Calculated properties

Compound, Space group, System, Method, Remark, Onsite force constant Φii of the iron atom along any direction [eV/Å²]
cubic C, #227, "substitutional Fe (Fe(C)), charge-neutral", PBEsol, "from a small supercell, whose images affect the defect strongly", 43.9